Calculated properties

We ran r2SCAN+rVV10 on the etch step (*O)Si(OH)3 + H2O(g) → *OH + Si(OH)4(g) (H2O breaking the last Si-O back bond, with a neighbouring group of the surface as the proton's relay; once the site has reacted with 2 H2O) on α-quartz SiO2(10-10) with 7.6 vicinal silanols per nm² (1.31 nm² cell) and found that its lower bound on the transition state's imaginary frequency is 258 cm-1.
We ran r2SCAN+rVV10 on the etch step F2(g) → F (on a further Ge and a further Ge) + F (on the site's neighbour Ge), with the surface's Ge-Ge parted (the first reaction of F2 near the Si-Ge back bond of (*Ge)(*GeF)(*Si)SiF) on Si0.5Ge0.5(100)-(2×1), with one F on each dimer atom (near the site: one Ge that starts bonded to Si at 2.39, Ge at 2.44, Ge at 2.44 and Ge at 2.45 Å, 1.22 nm² cell) (remark: one random arrangement of the alloy; so low a frequency is only rough) and found that its lower bound on the transition state's imaginary frequency is 140 cm-1.
We ran r2SCAN+rVV10 on the etch step (*Ge)(*GeH)GeCl2 + HCl(g) → (*Ge)GeCl3 + *GeH2 (HCl breaking the Ge-Ge chain bond; once the site has reacted with 1 HCl) on Ge(110), with one H on each top Ge atom (1.36 nm² cell) (remark: other bonds change too; the saddle covers only a later part of the step; so low a frequency is only rough) and found that its lower bound on the transition state's imaginary frequency is 116 cm-1.